First-principles data

When rhombohedral GaITe (R3m) is calculated with DFT (r2SCAN), the exfoliation energy is 4.8 meV/Å^2.
We ran DFT (r2SCAN) on orthorhombic CuO5PtSr2 (Cmmm) (remark: the magnetic order is undecided) and found that its highest magnetic moment on any atom is 0.12 μB, its saturation magnetisation μ_0M_s is 0.04 T, its magnitude of the spin polarization at the Fermi level is 47 % and its energy by which FM order is favored over the best competing order is 2 meV per magnetic atom.
We ran r2SCAN+rVV10 on tetragonal BeCa2N2 (I4/mmm) and found that its volume per atom is 14.3 A^3/atom.
When monoclinic F12Fe3Ni2 (P2) is calculated with r2SCAN+U, the net spin moment is 0.59 μB/atom.
We ran DFT-PBE on tetragonal Ca2NNdPb (P4/mmm) and found that its mass density is 6.07 g/cm^3, its energy relative to competing phases is -30 meV/atom and its N(EF) is 0.05 per eV per atom.
When orthorhombic Au2Cl3Li (C222_1) is calculated with hybrid DFT (HSE06), the theoretical smallest direct gap is 3.35 eV and the mass density is 5.14 g/cm^3.
We ran r2SCAN+rVV10 on orthorhombic CsCu3S4Ti (C222) and found that its mass density is 4.52 g/cm^3, its energy relative to competing phases is 13 meV/atom and its atomisation energy per atom is 4.36 eV per atom.
When Na3BiO3 (I-43m) is calculated with DFT (r2SCAN), the r2SCAN-calculated ε_inf is 3.33.
When CsSmSn (P4/nmm) is calculated with DFT (r2SCAN), the formation energy per atom is -0.51 eV per atom.
When CuMnF6 (P-1) is calculated with DFT (r2SCAN), the mass density is 4.22 g/cm^3, the energy relative to competing phases is -56 meV/atom and the atomisation energy per atom is 3.90 eV per atom.
We ran DFT (r2SCAN) on CsRb2InF6 (Pc) and found that its mass density is 4.30 g/cm^3 and its atomisation energy per atom is 3.97 eV per atom.
When LiCoNiSi (F-43m) (no spin) is calculated with DFT (r2SCAN), the volume per atom is 10.1 A^3/atom.